| Crystal | Case | Functional | Remark | Quadrupole coupling C_Q of ¹⁷O [MHz] | Field-gradient asymmetry η |
|---|---|---|---|---|---|
| amorphous In-Ga oxide (In:Ga = 1:5) | O atom (bonded to 3 Ga; 2.68 Å from the defect) (the higher in coupling of 2 such) at an O vacancy holding two H (charge 0; as two H on metals; the missing O was bonded to 3 Ga; nearest metals Ga at 1.9 Å, Ga at 2.0 Å, Ga at 2.1 Å, Ga at 3.7 Å and Ga at 3.9 Å) | r2SCAN | such values missed their lab check; a learned potential made the glass | 5.19 | 0.78 |
| amorphous In-Ga-Zn oxide (In:Ga:Zn = 1:1:2) | O atom (bonded to 1 Ga and 2 Zn; 2.92 Å from the defect) at an O vacancy (charge +2; the missing O was bonded to 1 Ga and 2 Zn; nearest metals Zn at 2.4 Å, Zn at 2.5 Å, Ga at 3.0 Å, Zn at 3.1 Å and Ga at 3.3 Å) | r2SCAN | such values missed their lab check; a learned potential made the glass | 5.26 | 0.38 |